Simulation summary

Q: What does r2SCAN+D3(BJ) give for a 2D slab of Sn2PtS6 [C2/m] (1-layer)?
A: The electron affinity is 4.88 eV.

Task: estimate the HSE06 result for a (11-20) slab of MgGa [P-6m2] (d_slab = 4.7 Å) (remark: doubtful).
Answer: work function 3.95 eV